DFT results

Within HSE06, MgHfCuZn(110) surface (F-43m, No. 216) (4.5 Å film) is found to have a calculated energy band gap of 0.0 eV.